{"formula": "gaseous AsH(OiPr)2", "case": "name: diisopropoxyarsine", "xc": "CCSD(T)//ωB97X-D3(BJ)", "remark": "not checked against measurements", "IP_vert [eV]": 9.59, "IP_ad [eV]": 8.62, "adiabatic electron affinity Eea [eV]": 0.04, "vertical detachment energy of the anion [eV]": 2.07}
{"formula": "gaseous ScCl3(PMe3)", "case": "name: trichloro(trimethylphosphine)scandium", "xc": "B2GP-PLYP-D3(BJ)//ωB97X-D3(BJ)", "remark": "not checked against measurements", "IP_vert [eV]": 10.05, "IP_ad [eV]": 8.91, "vertical electron affinity (VEA) [eV]": -0.13, "adiabatic electron affinity Eea [eV]": 0.59, "vertical detachment energy of the anion [eV]": 1.17}
{"formula": "gaseous Ni(Me-amd)2", "case": "name: bis(N,N'-dimethylacetamidinato)nickel", "xc": "r2SCAN-D4//ωB97X-D3(BJ)", "remark": "not checked against measurements", "IP_vert [eV]": 6.03, "IP_ad [eV]": 5.79, "adiabatic electron affinity Eea [eV]": 0.09, "vertical detachment energy of the anion [eV]": 0.82}
{"formula": "gaseous Ni(OH)(dmap)", "case": "name: (1-dimethylamino-2-propoxo)(hydroxo)nickel", "xc": "PBE0-D3(BJ)//ωB97X-D3(BJ)", "remark": "not checked against measurements", "IP_vert [eV]": 8.31, "IP_ad [eV]": 7.88, "vertical electron affinity (VEA) [eV]": 0.13, "adiabatic electron affinity Eea [eV]": 0.47, "vertical detachment energy of the anion [eV]": 0.92}
{"formula": "gaseous MgPh2", "case": "name: diphenylmagnesium", "xc": "r2SCAN-D4//ωB97X-D3(BJ)", "remark": "not checked against measurements", "IP_vert [eV]": 7.94, "IP_ad [eV]": 7.57, "adiabatic electron affinity Eea [eV]": 0.74, "vertical detachment energy of the anion [eV]": 1.27}
{"formula": "gaseous NbF4(NHtBu)", "case": "name: (tert-butylamido)tetrafluoroniobium", "xc": "B2GP-PLYP-D3(BJ)//ωB97X-D3(BJ)", "remark": "not checked against measurements", "IP_vert [eV]": 10.16, "vertical electron affinity (VEA) [eV]": 1.00, "adiabatic electron affinity Eea [eV]": 1.60, "vertical detachment energy of the anion [eV]": 2.08}
{"formula": "gaseous CoCp(PMe3)", "case": "name: (cyclopentadienyl)(trimethylphosphine)cobalt", "xc": "B2GP-PLYP-D3(BJ)//ωB97X-D3(BJ)", "remark": "not checked against measurements", "IP_vert [eV]": 6.44, "IP_ad [eV]": 6.26}
{"formula": "gaseous LaCl2(OtBu)", "case": "name: (tert-butoxo)dichlorolanthanum", "xc": "B2GP-PLYP-D3(BJ)//ωB97X-D3(BJ)", "remark": "not checked against measurements", "IP_vert [eV]": 9.98, "IP_ad [eV]": 9.11, "vertical electron affinity (VEA) [eV]": 0.96, "adiabatic electron affinity Eea [eV]": 1.04, "vertical detachment energy of the anion [eV]": 1.17}
{"formula": "gaseous SeCl(NEt2)", "case": "name: chloro(diethylamido)selenium", "xc": "PBE0-D3(BJ)//ωB97X-D3(BJ)", "remark": "not checked against measurements", "IP_vert [eV]": 8.41, "AEA to a weakly bound anionic complex of fragments [eV]": 1.68}
{"formula": "gaseous SbH(tBu)2", "case": "name: bis(tert-butyl)hydridoantimony", "xc": "ωB97M-V//ωB97X-D3(BJ)", "remark": "not checked against measurements", "IP_vert [eV]": 8.00, "IP_ad [eV]": 7.53}
{"formula": "gaseous Mg(OH)(Me-amd)", "case": "name: (N,N'-dimethylacetamidinato)(hydroxo)magnesium", "xc": "r2SCAN-D4//ωB97X-D3(BJ)", "remark": "not checked against measurements", "IP_vert [eV]": 7.58, "IP_ad [eV]": 7.39}
{"formula": "gaseous MgCl(NEt2)", "case": "name: chloro(diethylamido)magnesium", "xc": "CCSD(T)//ωB97X-D3(BJ)", "remark": "not checked against measurements", "IP_vert [eV]": 7.77, "IP_ad [eV]": 7.51, "adiabatic electron affinity Eea [eV]": 0.59, "vertical detachment energy of the anion [eV]": 1.53}
{"formula": "gaseous Nb(tBu)F4", "case": "name: (tert-butyl)tetrafluoroniobium", "xc": "r2SCAN-D4//ωB97X-D3(BJ)", "remark": "not checked against measurements", "IP_vert [eV]": 9.58, "vertical electron affinity (VEA) [eV]": 0.78, "adiabatic electron affinity Eea [eV]": 1.38, "vertical detachment energy of the anion [eV]": 1.78}
{"formula": "gaseous MoCl4Br", "case": "name: bromotetrachloromolybdenum", "xc": "ωB97M-V//ωB97X-D3(BJ)", "remark": "not checked against measurements; unsure, as CCSD(T) disagrees", "IP_vert [eV]": 9.46}
{"formula": "gaseous Zr(SiH3)(NMe2)3", "case": "name: tris(dimethylamido)(silyl)zirconium", "xc": "ωB97M-V//ωB97X-D3(BJ)", "remark": "not checked against measurements", "IP_vert [eV]": 8.01, "IP_ad [eV]": 7.29, "adiabatic electron affinity Eea [eV]": 0.18, "vertical detachment energy of the anion [eV]": 0.69}
{"formula": "gaseous TiCl4(py)", "case": "name: tetrachloro(pyridine)titanium", "xc": "B2GP-PLYP-D3(BJ)//ωB97X-D3(BJ)", "remark": "not checked against measurements", "IP_vert [eV]": 10.36, "IP_ad [eV]": 9.32, "vertical electron affinity (VEA) [eV]": 1.82, "adiabatic electron affinity Eea [eV]": 2.34, "vertical detachment energy of the anion [eV]": 2.68}
{"formula": "gaseous Pd(NH2)(hfac)", "case": "name: amido(hexafluoroacetylacetonato)palladium", "xc": "PBE0-D3(BJ)//ωB97X-D3(BJ)", "remark": "not checked against measurements", "IP_vert [eV]": 8.99, "IP_ad [eV]": 8.21, "vertical electron affinity (VEA) [eV]": 1.82, "adiabatic electron affinity Eea [eV]": 2.35, "vertical detachment energy of the anion [eV]": 2.93}
{"formula": "gaseous NbCl4(OSiMe3)", "case": "name: tetrachloro(trimethylsiloxo)niobium", "xc": "B2GP-PLYP-D3(BJ)//ωB97X-D3(BJ)", "remark": "not checked against measurements", "IP_vert [eV]": 10.44, "IP_ad [eV]": 9.41, "vertical electron affinity (VEA) [eV]": 2.26, "adiabatic electron affinity Eea [eV]": 2.69, "vertical detachment energy of the anion [eV]": 2.95}
{"formula": "gaseous Hf(GeH3)(NMe2)3", "case": "name: tris(dimethylamido)(germyl)hafnium", "xc": "ωB97M-V//ωB97X-D3(BJ)", "remark": "not checked against measurements", "IP_vert [eV]": 8.24, "IP_ad [eV]": 7.63}
{"formula": "gaseous Mg(OH)(acac)", "case": "name: (acetylacetonato)(hydroxo)magnesium", "xc": "ωB97M-V//ωB97X-D3(BJ)", "remark": "not checked against measurements", "IP_vert [eV]": 8.95, "IP_ad [eV]": 8.51, "adiabatic electron affinity Eea [eV]": 0.25, "vertical detachment energy of the anion [eV]": 0.55}
{"formula": "gaseous Ti(OMe)3(OSiMe3)", "case": "name: trimethoxo(trimethylsiloxo)titanium", "xc": "ωB97M-V//ωB97X-D3(BJ)", "remark": "not checked against measurements", "IP_vert [eV]": 9.66, "IP_ad [eV]": 8.71, "adiabatic electron affinity Eea [eV]": 0.66, "vertical detachment energy of the anion [eV]": 1.57}
{"formula": "gaseous Ru(dmae)", "case": "name: (2-dimethylaminoethoxo)ruthenium", "xc": "CCSD(T)//ωB97X-D3(BJ)", "remark": "not checked against measurements; a ground state's spin is unsure; spin-contaminated", "IP_vert [eV]": 5.76, "IP_ad [eV]": 5.71, "adiabatic electron affinity Eea [eV]": 0.58}
{"formula": "gaseous GeH3(hmds)", "case": "name: (bis(trimethylsilyl)amino)germane", "xc": "r2SCAN-D4//ωB97X-D3(BJ)", "remark": "not checked against measurements", "IP_vert [eV]": 8.10, "IP_ad [eV]": 7.74}
{"formula": "gaseous MnH(CO)4", "case": "name: tetracarbonylhydridomanganese", "xc": "CCSD(T)//ωB97X-D3(BJ)", "remark": "not checked against measurements", "IP_vert [eV]": 8.85, "vertical electron affinity (VEA) [eV]": 1.96, "adiabatic electron affinity Eea [eV]": 2.34, "vertical detachment energy of the anion [eV]": 2.58}